{"compound": "orthorhombic IrSi (iridium monosilicide)", "space_group": "Pnma", "system": "Cr impurity, element-rich limits at μi = μi(pure element) or where a vacancy formation energy reaches zero, other compounds neglected", "method": "PBEsol on r2SCAN geometries", "remark": "not checked against measurements", "equilibrium activation energy of diffusion as an interstitial, from its most stable site (Ir-rich) [eV]": 2.90, "equilibrium activation energy of diffusion as an interstitial, from its most stable site (Si-rich) [eV]": 4.35}
{"compound": "aqueous cleavage of the Si-H bond of SiH₃-H by HF with H₃O⁺", "system": "microsolvated by 3 additional H2O, c(preassociated etchant) = 1 mol/L, direct path without an adduct", "method": "PBE0-D3(BJ)/SMD//B3LYP-D4", "remark": "this method missed its lab check", "Gibbs energy barrier at 25 °C (largest rise from the reactants or any minimum reached first) [kJ/mol]": 91.7, "log10 of the Eyring rate per bond in s⁻¹ (25 °C, 1 mol/L of preassociated etchant)": -3.3}
{"compound": "gaseous Y(NH2)(OiPr)2", "system": "name: amidodiisopropoxoyttrium", "method": "binary-encounter-Bethe (BEB) theory on G0W0 levels//ωB97X-D3(BJ)", "remark": "not checked against measurements", "total electron-impact ionization cross section at 70 eV [Å²]": 29.4, "total electron-impact ionization cross section at 100 eV [Å²]": 28.8, "total electron-impact ionization cross section at 200 eV [Å²]": 23.0, "total electron-impact ionization cross section at 500 eV [Å²]": 13.6, "total electron-impact ionization cross section at 1000 eV [Å²]": 8.26}
{"compound": "gaseous Te(NH2)(NEtMe)", "system": "name: amido(ethylmethylamido)tellurium", "method": "G0W0@ωB97X-D3(BJ)//ωB97X-D3(BJ)", "remark": "not checked against measurements", "binding energy of occupied level 2 (counted from the highest, with levels of like energy grouped) [eV]": 8.7, "binding energy of occupied level 3 (counted from the highest, with levels of like energy grouped) [eV]": 10.3, "binding energy of occupied level 4 (counted from the highest, with levels of like energy grouped) [eV]": 11.1, "binding energy of occupied level 5 (counted from the highest, with levels of like energy grouped) [eV]": 12.7, "binding energy of occupied level 6 (counted from the highest, with levels of like energy grouped) [eV]": 13.2, "binding energy of occupied level 7 (counted from the highest, with levels of like energy grouped) [eV]": 13.6}
{"compound": "hydroxylated anatase TiO2(001), with 4.7 terminal OH per nm²", "system": "C atom (in C6H16N2Ti; bonded to 3 H and C; one of 2 alike) of the adsorbed product of the step O-H* + O-Ti(NEtMe)3* → (O)2Ti(NEtMe)2* + HNEtMe (earlier: Ti(NEtMe)4 binds at O-H and loses NEtMe as HNEtMe), coverage 0.78 per nm²", "method": "r2SCAN ΔSCF on r2SCAN+rVV10 geometries", "remark": "not checked against measurements; the real surface's full reconstruction is left out; the product may have lower forms", "core-level C 1s binding-energy shift (relative to C bonded to 3 H and C in gaseous Ti(NEtMe)4) [eV]": 0.28, "initial-state part of the C 1s shift (relative to C bonded to 3 H and C in gaseous Ti(NEtMe)4) [eV]": 0.97, "final-state (screening) part of the C 1s shift (relative to C bonded to 3 H and C in gaseous Ti(NEtMe)4) [eV]": -0.69}
{"compound": "amorphous 2:1:3 indium-gallium-zinc oxide", "system": "O atom (neighbours Zn at 1.90 Å (which has 2 O), Zn at 1.96 Å (4 O), Zn at 2.03 Å (5 O), Zn at 2.08 Å (4 O); 2.83 Å from the defect) at an O vacancy (charge 0; the missing O was bonded to 1 In and 2 Zn; nearest metals Zn at 1.2 Å, In at 1.8 Å, Zn at 2.5 Å, Zn at 3.3 Å and Zn at 3.3 Å), broadening = 1 eV, energy calibrated to expt. ZnO peak", "method": "LAK with a full core hole on r2SCAN geometries", "remark": "not checked against measurements; a learned potential made the glass", "peak cross-section of the O K-edge absorption (1st of 2 peaks) [Mb]": 1.02, "peak cross-section of the O K-edge absorption (2nd of 2 peaks) [Mb]": 1.09}
{"compound": "HO₂⁻ cleavage of the Si–N bond in Si(NH₂)₂F–N(SiH₃)₂ (Si3N4 cluster model) in aqueous solution, without O–O bond scission", "system": "3 additional explicit water molecules, 1 M etchant, associative mechanism", "method": "ωB97M-V/SMD//B3LYP-D4", "remark": "this method missed its lab check; probably overstates the barrier, as another protonated group would leave first; ωB97M-V's Si-N barriers are far below those from measured etch rates", "Gibbs energy barrier at 25 °C (largest rise from the reactants or any minimum reached first) [kJ/mol]": 76.4, "log10 of the Eyring rate per bond in s⁻¹ (25 °C, 1 mol/L of etchant)": -0.6, "log10 of the second-order Eyring rate constant per bond in L mol⁻¹ s⁻¹ (25 °C, dilute limit)": 5.6}
{"compound": "amorphous InGaO_x (In/Ga = 2/1)", "system": "Ga atom (bonded to 5 O; to 4 O without the defect; 3.77 Å from the defect) at interstitial H (charge -1; as H on metal; nearest metals Ga at 1.5 Å, In at 2.5 Å, Ga at 2.6 Å, Ga at 3.1 Å and In at 3.4 Å)", "method": "DFT (r2SCAN)", "remark": "such values missed their lab check; a learned potential made the glass; usually not the lowest form at this charge; includes a lasting rearrangement of the glass", "quadrupole coupling C_Q of ⁷¹Ga [MHz]": 18.7, "field-gradient asymmetry η": 0.10}